Simulation summary

orthorhombic KVBrCl₅ (space group Imm2) was studied in vdW-DF3-opt1 (remark: doubtful: the cell and its end members may not have kept one structure), where its excess enthalpy over a mechanical mixture of F4̄3m KVCl₆ and F4̄3m KVBr₆ equals -2.590 meV/atom.